DFT results

Q: What does DFT-PBEsol give for In4SnGe3Bi4 (Cm)?
A: The average distance d_avg from Sn to the 12 nearest atoms is 3.320 Å and the average distance d_avg from Ge to the 12 nearest atoms is 3.257 Å.